| Crystal | Symmetry | System | Theory | Remark | K0 [GPa] | experimental value |
|---|---|---|---|---|---|---|
| ZrTi2Nb6 | C2/m | - | PET-OMat-S (machine-learned potential) | - | 131 | - |
| CdLi2Si | Fm-3m, No. 225 | - | DFT (r2SCAN) | - | 45 | - |
| Ta4V2C3N3 | P3m1, No. 156 | lattice fixed to that of V2W4C3N3 | DFT (PBEsol) | - | 403 | - |
| Al5GaIr6 | Cmmm, No. 65 | - | DFT (PBEsol) | - | 247 | - |
| CuScSe2 | R-3m, No. 166 | - | SevenNet-0 (machine-learned potential) | - | 53 | - |
| CuAu7 | Fmmm, No. 69 | - | DFT (PBEsol) | - | 173 | - |
| NiAs-type SnPt | - | - | DFT (PBEsol) | - | 148 | - |
| MgCd7S5Se3 | P3m1 | - | SevenNet-0 (machine-learned potential) | - | 48 | - |
| Al6Pt5 | Immm, No. 71 | - | MACE-MPA-0 (machine-learned potential) | - | 166 | - |
| Nb3Ta2Mo4 | P-3m1 | - | MACE-MPA-0 (machine-learned potential) | - | 251 | - |
| Lu2AuCu | Pmc21 | - | PET-MAD-S 1.6 (machine-learned potential) | - | 86 | - |
| Mn2CoGe | F-43m | - | DFT (PBEsol) | doubtful | 220 | - |
| Pd8Fe | I4/mmm, No. 139 | - | SevenNet-l3i5 (machine-learned potential) | - | 156 | - |
| NiVSrAs2 | I-4m2, No. 119 | - | DFT (r2SCAN) | - | 70 | - |
| NiFe7 | Pmmm, No. 47 | - | DFT (PBEsol) | - | 185 | - |
| ZnTe | Pnma | - | rev-vdW-DF2 | - | 20 | ZnTe (cubic ZnS type, F-43m): bulk modulus 51 GPa (mean cation polyhedral modulus, equals crystal's by symmetry) |
| Hg2Mg5Ba | Immm, No. 71 | - | MACE-MPA-0 (machine-learned potential) | - | 33 | - |
| GeSc2S4 | Cmme, No. 67 | - | PET-OMAD-S (machine-learned potential) | - | 70 | - |
| CuCo | P-3m1, No. 164 | - | EAM (force field) | - | 145 | - |
| MnAl2HfO6 | R3 | - | DFT (PBEsol) | not the ground state | 186 | - |
| C24H20ClNO2Se2 | P-1, No. 2 | - | rVV10 | - | 9 | - |
| RuPdF6 | P-3, No. 147 | - | SevenNet-0 (machine-learned potential) | - | 21 | - |
| Sr2ScNbO6 | C2/m | - | MACE-MPA-0 (machine-learned potential) | - | 143 | - |
| MgRaSbH | P3m1, No. 156 | - | DFT (PBEsol) | - | 35 | - |
| ZnNi3 | I4/mmm, No. 139 | - | DFT (r2SCAN) | - | 192 | - |
| Hf3WCo2Ge3 | Amm2 | - | DFT (PBEsol) | - | 189 | - |
| MgLuNi4 | F-43m | - | PET-OMat-S (machine-learned potential) | - | 132 | - |
| InGaAlN3 | I212121 | - | MACE-MPA-0 (machine-learned potential) | - | 160 | - |
| KCsGe2H6 | Pm, No. 6 | - | hybrid DFT (HSE06) | - | 10 | - |
| ordered Mg0.875Cd0.125 | P-6m2, No. 187 | - | DFT (r2SCAN) | - | 43 | - |
| ordered Ba0.75Sr0.25Po | Pm-3m, No. 221 | - | hybrid DFT (HSE06) | - | 27 | - |
| NbRu4Mo | C2/m | - | MACE-MPA-0 (machine-learned potential) | - | 310 | - |